hexagonal Bi₂SnZr₆ (space group #189) | HISS | near-Fermi-level density of states (DOS, window half-width ≈ 0.2 eV): 0.250 states/eV per atom
tetragonal Co₈Ti (space group #139) | DFT-PBEsol | net spin moment: 1.15 μB per atom
monoclinic Zn₂CdCa₃N₂As₂ (space group #6) | DFT-PBEsol | formation enthalpy: -0.67 eV/atom
monoclinic RuBaO₃ (space group #11) | DFT-PBEsol | formation enthalpy: -1.78 eV/atom
layered CrLiO₂, +1.6% strain along the [0001] axis, no transverse cell relaxation | DFT-PBEsol (remark: not the ground state) | electron effective mass: 1.18 m₀
monoclinic ZnMg₃Cd₄S₂Te₆ (space group #8), sheared by +1.5% between the [010] and [100] axes | DFT-PBEsol | electron effective mass: 0.12 m₀
trigonal Al₆In₂Sb₅As₃ (space group #156), -0.5% isotropic strain within the (0001) plane | TASK | median photon energy of the optical transitions: 4.905 eV
tetragonal SnAu₂MgS₄ (space group #111) | r2SCAN0 | theoretical E_gap: 1.47 eV